OH-terminated amorphous Al2O3 (7.2 OH nm⁻²), reaction O-H* + MoF6 → O-MoF5* + HF at a full inhibitor layer of ethanol (bound by EtOH + OH* → C2H5O* + H2O; 5.4 per nm²), less one molecule per cell,, 1.11 nm² supercell by rev-vdW-DF2//r2SCAN+rVV10 (remark: not checked against measurements; one patch of a glass that a learned potential made; the slab has a lower form) -> inhibitor-induced shift in transition-state energy (inhibited minus uninhibited surface, each at its best site) 1.02 eV
amorphous MoO3 with 4.1 × 10¹⁴ OH/cm² (model of Mo native oxide), reaction Hf(NMe2)4 → Hf(NMe2)3* + NMe2* (Hf(NMe2)4 = tetrakis(dimethylamido)hafnium) at a full inhibitor layer of acetic acid (bound by AcOH + OH* → C2H3O2* + H2O; 4.1 per nm²), less one molecule per cell,, 1.46 nm² supercell by r2SCAN+rVV10 (remark: not checked against measurements; a structure isn't fully relaxed; from a constrained structure, not a true saddle; one patch of a glass that a learned potential made; the reference layer relaxed to a lower form) -> inhibitor-induced shift in transition-state energy (inhibited minus uninhibited surface, each at its best site) -0.05 eV